First-principles data

ScTiFe4 in F-43m by PET-OMat-S (machine-learned potential) -> bulk modulus 132 GPa
C3Si4Ge7 in R3m by PET-MAD-S 1.6 (machine-learned potential) -> bulk modulus 100 GPa
BiAlTe3 in P21/m by PET-OMAD-S (machine-learned potential) -> bulk modulus 32 GPa
Lu2YAlO6 in R-3 by PET-MAD-S 1.6+D3(BJ) (machine-learned potential) -> bulk modulus 145 GPa
RhAl in R-3m by DFT (PBEsol) -> bulk modulus 214 GPa
ZnGa2Te2Se2 in C2 by PBEsol+U+D3(BJ)-ATM -> bulk modulus 44 GPa
MoGaO4 in I41md by PET-OMat-S (machine-learned potential) -> bulk modulus 198 GPa
ordered Mg0.5Hg0.5SiAs2 in I-4 by DFT (PBEsol) -> bulk modulus 65 GPa
BaSr2ZrSn2O9 in P3m1 by rigid-ion Morse (force field) -> bulk modulus 162 GPa
LaSc3O6 in R3 by SevenNet-0 (machine-learned potential) -> bulk modulus 142 GPa
ordered HgS0.6Te0.4 in Imm2 by PET-OMat-S (machine-learned potential) -> bulk modulus 40 GPa
Sc2GeN in P63/mmc by MACE-MPA-0 (machine-learned potential) -> bulk modulus 116 GPa
CsYIn2Br6 in R3 by DFT (PBEsol) -> bulk modulus 13 GPa
ordered GaP0.4As0.4Sb0.2 in I-4m2 by GFN1-xTB (tight binding) -> bulk modulus 61 GPa
Na2CrSnI6 in R3 by MACE-MPA-0 (machine-learned potential) -> bulk modulus 18 GPa
Co4AgRuAl4 in P2/m by DFT (PBEsol) -> bulk modulus 163 GPa
Y2Pt2Sn in Immm by MACE-MPA-0 (machine-learned potential) -> bulk modulus 104 GPa
Sc2MoAl3 in R-3m by PET-OMAD-S (machine-learned potential) -> bulk modulus 96 GPa
Zr2ReRh in P4/mmm by DFT (PBEsol) -> bulk modulus 196 GPa
RuIr in P4/mmm by DFT-LDA -> bulk modulus 391 GPa
PbHfO3 in P21/m by DFT (PBEsol) -> bulk modulus 87 GPa [measured: PbHfO3 (orthorhombic perovskite, Pbam): bulk modulus 142 GPa]
ordered Sn0.3Ge0.1Si0.6 in R3m by PET-MAD-S 1.6+D3(BJ) (machine-learned potential) -> bulk modulus 64 GPa
NbPtSi in Pnma by r2SCAN meta-GGA -> bulk modulus 231 GPa
ordered Hg0.2Zn0.8S0.6Te0.4 in Imm2 by PET-OMat-S+D3(BJ) (machine-learned potential) -> bulk modulus 59 GPa
CaSnSeO6 in P312 by DFT (PBEsol) -> bulk modulus 108 GPa
WNb2C3 in Cm by PET-MAD-S 1.6 (machine-learned potential) -> bulk modulus 257 GPa
NbPdGa in P-6m2 by PET-OMat-S (machine-learned potential) -> bulk modulus 164 GPa
Mg2Pd2Al in Immm by DFT (PBEsol) -> bulk modulus 93 GPa
Mg2InN in R-3m by SevenNet-l3i5 (machine-learned potential) -> bulk modulus 60 GPa
AuMg3Zn2 in Amm2 by DFT (PBEsol) -> bulk modulus 68 GPa
InAl2AsP2 in P3m1 by DFT-LDA -> bulk modulus 77 GPa
rock-salt RbCl in Fm-3m by r2SCAN meta-GGA -> bulk modulus 17 GPa [measured: bulk modulus 15.6 GPa (ultrasonic)]